Calculated properties

formula & space group & case & theory & remark & result \\
\hline
gas-phase dissociative electron attachment e⁻ + GaMe2(hmds) → GaMe(hmds) + CH3⁻ & - & hmds: bis(trimethylsilyl)amido & ωB97M-V//ωB97X-D3(BJ) & not checked against measurements & reaction threshold energy from thermochemistry at 0 K 3.18 eV \\
AlNb3 & Pm-3n & freestanding 0.46 nm (100) film, 3 atomic layers, both faces Al/Nb-terminated & RPBE on rescaled r2SCAN geometries & this method missed its lab check on elements' work functions & work function Φ 4.04 eV \\
zinc-blende ZnS & - & S-site P (P_S), charge +3, C1 symmetry, local vibrational mode: the 3rd highest of 4 found about its light atoms, mostly of atoms other than the defect's P, in a phonon gap & PBEsol at r2SCAN's lattice & its lab check passed, but had no case like this; the defect has a further local mode, which wasn't calculated; the cell may be too small & vibrational wavenumber in the harmonic approximation using a cell with 64 sites and a single k point 261 cm-1 \\
gaseous SF2Cl & - & name: chlorodifluorosulfur & binary-encounter-Bethe (BEB) theory on G0W0 levels//ωB97X-D3(BJ) & not checked against measurements & electron energy at the peak of the ionisation cross section 86 eV \\
clean (0001) surface of ruthenium & - & band of the rock of CH3 bonded to N (mixed with the antisymmetric N-C stretch of CH3 bonded to N; the 3rd highest in wavenumber of 3 such; 2 modes per cell) at the reacting site before the step NMe2* → NMe* + CH3* (earlier: NMe2 is adsorbed alone), 1.0 nm² cell & rev-vdW-DF2 & such values missed their lab check in r2SCAN+rVV10 & intensity-weighted band center in the harmonic approximation 1021 cm-1 \\
Pb2ZrTiO6 & R3m & Li on Zr's site & DD-RSH-CAM & a lower state may be missing; a charge may not be stable & trap level E_t − E_v (3+/2+) 0.43 eV; trap depth E_c − E_t (3+/2+) 3.99 eV; trap level E_t − E_v (2+/+) 0.47 eV; trap depth E_c − E_t (2+/+) 3.95 eV \\
intermediate in the gas-phase ligand metathesis YCl3 + AlH(CH3)2 → YHCl2 + Al(CH3)2Cl & - & singlet, with both the old and the new bonds & ωB97X-D3(BJ) & - & S − ΣS(free reactants) at 298 K, 1 bar -157.6 J/(mol K); r_Y–Al (extra reactant–reactant bond) 3.17 Å; Mayer bond index of the additional Y–Al bond joining the two reactants 0.16; q_Hirshfeld (first reactant fragment) 0.03 e \\
fluorinated wurtzite ZnO(10-10), with 11.9 F per nm² & - & ligand transfer F* + BCl3 → Cl* + BFCl2, which hands Cl to a top Zn atom (originally bonded to 4 F and 1 O; already with 1 Cl in place of as many F), 1.34 nm² cell & ωB97M-V//r2SCAN+rVV10 & r2SCAN+rVV10 missed its lab check on barriers; a barrierless path may exist; the saddle covers only part of the step; the surface is metastable, as it has a lower form & ΔE‡ relative to the initial state 0.05 eV; saddle-point energy relative to the separated reactants -0.49 eV; reverse barrier from the adsorbed products 1.02 eV \\
α-Al2O3 & R-3c & As on Al's site, net spin 0 μB at charge -2 and 1 μB at charge -3 & HSE06 hybrid DFT & one charge is never the lowest (negative U); such values missed their lab check & E(q = -2, R_eq of q = -3) − E(q = -2, R_eq of q = -2) 2.03 eV; mean number of phonons emitted (Huang–Rhys factor) on relaxing in charge state -2 from the charge -3 geometry 45; energy of the effective phonon mode at charge -2, 1D configuration coordinate for the -2/-3 transition 40 meV; energy of the effective phonon mode at charge -3, 1D configuration coordinate for the -2/-3 transition 38 meV; PL band width W(0 K) for hole capture by the -3 state 0.73 eV \\
amorphous mixed oxide of indium, gallium and zinc in the atomic proportions 2:3:1 & - & Ga atom (bonded to 4 O; 2.50 Å from the defect) at interstitial H (charge -1; as H on metal; nearest metals Ga at 1.6 Å, Ga at 2.3 Å, Ga at 2.5 Å, Ga at 2.7 Å and Ga at 3.0 Å) & LAK on r2SCAN geometries & such values missed their lab check; a learned potential made the glass; usually not the lowest form at this charge & quadrupole interaction constant C_Q of the ⁷¹Ga nucleus 20.0 MHz \\
zinc-blende GaAs & F-43m & Si on As's site next to interstitial Li, in its lowest form at each charge & DD-r2SCAN & - & P_min (q = 0), lowest principal value of the elastic dipole tensor P_ij (P > 0 for expansion) 2.8 eV; intermediate eigenvalue of the elastic dipole tensor in charge state 0 (positive for lattice expansion) 2.8 eV; largest principal value of the elastic dipole tensor in charge state 0 (positive for lattice expansion) 3.4 eV \\
rock-salt MgO & - & pair made of Mg-site Li and Mg-site Na (Li_Mg–Na_Mg), in its lowest form at each charge & r2SCAN meta-GGA & the pair may not be bound; not checked against measurements & Ω_rel for q = -2 with E_F at the valence-band maximum 7.2 Å³; relaxation volume ΔV_rel of the -2 charge state, Fermi energy at the conduction band edge -12.4 Å³; min. slope of formation energy vs. (001) biaxial tensile strain across orientational variants of the defect, q = -2, E_F = VBM -109 meV/%; biaxial strain coefficient of the defect formation energy ((001) plane, tensile positive), highest value over all orientations, charge state -2, Fermi energy at the valence-band edge -101 meV/%; strain derivative of the defect formation energy for uniaxial stress along [110] (tensile strain positive), charge state -2, E_F at the VBM, minimum over defect orientations -56 meV/%; strain coefficient of the formation energy (tension positive) for uniaxial loading along [110] with free lateral relaxation, most positive over orientations, charge -2, Fermi level at E_V -48 meV/% \\